| formula | system | theory | remark | E_seg (best site, relative to the matching site in bulk CoSi₂, negative if bound) [eV] |
|---|---|---|---|---|
| S substituting for Si at the Σ9 (221)[1-10] symmetric tilt grain boundary in fluorite CoSi2 | 0.79 solute atoms per nm² | DFT (PBEsol) | not checked against measurements | -0.72 |